Calculations on MgHgBeS3 in Imm2 (-4.5% biaxial strain in the (001) plane) with r2SCAN+rVV10 yield a V/N of 19.6 A^3/atom.